polar o-phase (Pca21) Hf0.5Zr0.5O2 (101) film with 8 layers of metal ions and vacuum on both sides, P ∥ c, alternating Hf/Zr planes, ε_biaxial = -3%, clean by r²SCAN on r²SCAN+rVV10 geometries (remark: not checked against measurements; includes the effect of the field from its faces' net charge; it may have no barrier to the lower form; only metastable) => excess energy per surface area (mean of both faces, relative to the equally strained crystal) 1.983 J/m², energy relative to the bulk monoclinic (P21/c) phase without strain 681.1 meV per cation
a free-standing (101) film of 8 cation layers cut from polar orthorhombic (Pca21) HfO2, polar axis c, at -1.5% biaxial strain, bare by PBEsol on r²SCAN+rVV10 geometries (remark: not checked against measurements; includes the effect of the field from its faces' net charge; it may have no barrier to the lower form; only metastable) => excess energy per surface area (mean of both faces, relative to the equally strained crystal) 2.012 J/m², energy relative to the bulk monoclinic (P21/c) phase without strain 634.1 meV per cation
unsupported w-GaN(0001) film (P6_3mc, 6 cation layers), 2×2 cell (35 Å²), adsorbed ion pairs at 2 per cell, Cl⁻ on the positive face, H⁺ on the negative face by PBEsol on r²SCAN+rVV10 geometries (remark: not checked against measurements; unsure, as the film's gap is nearly or fully closed in r2SCAN+rVV10; includes the effect of the field from its faces' net charge) => excess energy per surface area (mean of both faces, relative to the crystal and free HCl at 0 K) 0.739 J/m², energy relative to the bulk wurtzite (P63mc) phase and free HCl at 0 K 135.0 meV per cation, energy change from the bare film (per pair of charges put on the faces, taking up HCl, negative if favorable) -5.143 eV
a free-standing (0001) film of 6 cation layers cut from wurtzite (P63mc) AlN, 2×2 cell, with 1 × (Cl⁻ added on the positive face and H⁺ added on the negative face) per 33 Å² cell, faces named by its polarization as cut by HSE06 on r²SCAN+rVV10 geometries (remark: not checked against measurements; the film left that phase as it relaxed, and what it became depends on the search) => excess energy per surface area (mean of both faces, relative to the crystal and free HCl at 0 K) 1.527 J/m², energy relative to the bulk wurtzite (P63mc) phase and free HCl at 0 K 264.7 meV per cation
a free-standing (001) film of 6 cation layers cut from polar orthorhombic (Pca21) ZrO2, polar axis c, with 2 NH3 taken up on each face per 27 Å² cell, faces named by its polarization as cut by PBEsol on r²SCAN+rVV10 geometries (remark: not checked against measurements; the film left that phase as it relaxed, and what it became depends on the search) => excess energy per surface area (mean of both faces, relative to the crystal and free NH3 at 0 K) 0.283 J/m², energy relative to the bulk monoclinic (P21/c) phase and free NH3 at 0 K 130.8 meV per cation